Calculated properties

1. tetragonal (P42/nmc) Hf0.5Zr0.5O2 with Sr on 3.12% of the cation sites and compensating vacancies on 1.56% of the O sites, clamped to the polar phase's (001) plane at -2% biaxial strain, in its own lowest orientation, one quasi-random Zr16Hf15SrO63 cell: PBEsol (remark: not checked against measurements) shortest edge length of the pseudo-cubic unit cell 4.939 Å, intermediate edge length of the pseudocubic cell 5.148 Å, longest pseudocubic lattice constant 5.199 Å